{"formula": "ordered Cd0.5Zn0.5O", "sg": "#115", "case": "+1.5% shear strain between [110] and [001]", "xc": "PET-OMAD-S (machine-learned potential)", "energy difference ΔE with respect to the unstrained lattice [meV/atom]": 0.379, "shearing stress [GPa]": 0.584}
{"formula": "Ni2GeSi", "sg": "Pmn21", "case": "-3.6% uniaxial strain along [100]", "xc": "SevenNet-0 (machine-learned potential)", "energy difference ΔE with respect to the unstrained lattice [meV/atom]": 1.175, "axial stress under uniaxial loading (tensile positive) [GPa]": -0.756}
{"formula": "CsSnIBr2", "sg": "P4/mmm", "case": "-1% uniaxial strain along [110]", "xc": "PBEsol", "energy difference ΔE with respect to the unstrained lattice [meV/atom]": 0.308, "axial stress under uniaxial loading (tensile positive) [GPa]": -0.211}
{"formula": "NbBiLi2O6", "sg": "#146", "case": "-1.5% biaxial strain in the (0001) plane, other dimensions held", "xc": "PBEsol", "energy difference ΔE with respect to the unstrained lattice [meV/atom]": 4.708, "average in-plane stress (tensile positive) [GPa]": -4.114}
{"formula": "Al3CuRu4Nb2", "sg": "#38", "case": "+1.6% biaxial strain in the (010) plane, other dimensions held", "xc": "PET-MAD-S 1.6 (machine-learned potential)", "energy difference ΔE with respect to the unstrained lattice [meV/atom]": 9.375, "average in-plane stress (tensile positive) [GPa]": 6.272}
{"formula": "Cd5S3Se2", "sg": "R3m", "case": "+1.5% uniaxial strain along [0001], other dimensions held", "xc": "Stillinger-Weber (force field)", "energy difference ΔE with respect to the unstrained lattice [meV/atom]": 2.048, "axial stress under uniaxial loading (tensile positive) [GPa]": 1.658}
{"formula": "ordered Sn0.3Si0.7", "sg": "#160", "case": "-2.4% biaxial strain in the (0001) plane", "xc": "r2SCAN+rVV10", "energy difference ΔE with respect to the unstrained lattice [meV/atom]": 15.63, "average in-plane stress (tensile positive) [GPa]": -4.444}
{"formula": "Li2CdSnS4", "sg": "Pmn21", "case": "+3.6% biaxial strain in the (001) plane, other dimensions held", "xc": "r2SCAN", "energy difference ΔE with respect to the unstrained lattice [meV/atom]": 16.09, "average in-plane stress (tensile positive) [GPa]": 2.880}